LiInSi2O6 (C2/c), (001) surface, 7.6 Å film
functional: SevenNet-l3i5 (machine-learned potential)
E$_{surf}$: 1.28 J m⁻²

Co2B (I4/mcm)
functional: PBEsol+DMFT
long-time d-shell moment in the paramagnet (maximum over sites): 0.452 μ_B
instantaneous d-shell moment (maximum over sites): 1.493 μ_B

tetragonal HfGaAl (P4/nmm), Si$_\text{Ga}$, 1/8 substitution
functional: DFT-r2SCAN
cell length a: 3.847 Å
unit-cell parameter c: 6.991 Å
average distance from the dopant site to its 9 nearest neighbors: 2.712 Å
relative change in mean atomic volume: -0.457 %

monoclinic Sr$_3$Zn$_2$Sn$_4$ (C2/m)
functional: DFT-HSE06
calculated VBM–CBM gap: 0.00 eV

monoclinic InAl$_4$GaSe$_5$S (Cm)
functional: r2SCAN+D3(BJ)
theoretical density: 3.984 g/cm³
avg. NN distance r$_{NN}$: 2.410 Å
cell length a: 16.46 Å
lattice parameter b: 3.761 Å
unit-cell parameter c: 11.95 Å
conventional unit-cell parameter β: 125.8 deg

orthorhombic cobalt phosphoselenide (Pbca)
functional: HSEsol
calculated VBM–CBM gap: 1.44 eV

trigonal Mg$_3$Cd$_3$S$_2$Se$_4$ (P3m1), Cd$_\text{Mg}^{×}$ (next to 3 S and 1 Se), calculated in a cell of 36 atoms
functional: RS-DDH
calculated largest spacing between adjacent energy levels near the Fermi level: 2.412 eV
calculated HOMO-LUMO energy gap ΔE$_{HL}$: 2.412 eV

TiMnRhGe (F-43m)
functional: DFT-HSE06
calculated VBM–CBM gap: 1.05 eV